formula & system & method & remark & result \\
\hline
pristine copper (111) substrate & O atom (bonded to C and Ge) of intact adsorbed Ge(OMe)4, surface coverage 1.14 nm⁻² & r2SCAN+rVV10 & at best metastable, as a reacted form is lower & d_O-C 1.42 Å; d_O-Ge 1.79 Å; height above the topmost non-hydrogen atom of the adsorbate-free surface 3.9 Å \\
silylated SiO$_{2}$ (α-cristobalite, (101) face) with 2.4 –OSi(CH₃)₃ and 2.4 residual OH per nm² & O atom (in a molecule with no bond to the surface; bonded to C and Si; one of 3 alike) of intact adsorbed SiPh(OMe)3, surface coverage 0.61 nm⁻² & r2SCAN+rVV10 & one of several forms of this termination & d_O-C 1.42 Å; d_O-Si 1.63 Å; height above the topmost non-hydrogen atom of the adsorbate-free surface 0.9 Å \\
hydroxylated (001) surface of anatase TiO$_{2}$ with 4.7 terminal OH groups per nm² & O atom (in C3H9O3Ti; bonded to C and Ti; one of 2 alike) of the adsorbed product of the step O-H* + Ti(OMe)4 → O-Ti(OMe)3* + MeOH, surface coverage 0.78 nm⁻² & r2SCAN+rVV10 & the real surface's full reconstruction is left out; the product may have lower forms & d_O-C 1.40 Å; d_O-Ti 1.79 Å; height above the topmost non-hydrogen atom of the adsorbate-free surface 2.2 Å \\
Pt(111), with a quarter layer of O in fcc hollows (2×2) & O atom (in C8H10O2Ru; bonded to C; the higher in binding energy of 2 such) of the adsorbed product of the step Ru(dmbd)(CO)3 → Ru(dmbd)(CO)2* + CO* (dmbd = 2,3-dimethylbutadiene), coverage 0.94 per nm² & r2SCAN+rVV10 & the program warned about the relaxation's electronic state; the product may have lower forms & d_O-C 1.17 Å; height above the topmost non-hydrogen atom of the adsorbate-free surface 1.7 Å \\
clean cubic TaN(100) in a distorted geometry & O atom (bonded to C, and to Ta of the surface; one of 2 alike) of intact adsorbed CO2, surface coverage 0.65 nm⁻² & r2SCAN+rVV10 & the thin slab distorts; the surface is metastable, as it has a lower form; a bond of the surface opens & d_O-C 1.37 Å; O–Ta(surf) bond length 1.97 Å; height above the topmost non-hydrogen atom of the adsorbate-free surface 1.4 Å \\
hydroxylated monoclinic HfO$_{2}$($\bar{1}$11) surface (2.3 terminal OH/nm², 2.3 bridging OH/nm²) & O atom (in C8H10O2Ru; bonded to C) of the adsorbed product of the step Ru(dmbd)(CO)3 → Ru(dmbd)(CO)2* + CO (dmbd = 2,3-dimethylbutadiene), surface coverage 0.76 nm⁻² & r2SCAN+rVV10 & the product may have lower forms & d_O-C 1.15 Å; height above the topmost non-hydrogen atom of the adsorbate-free surface 3.2 Å \\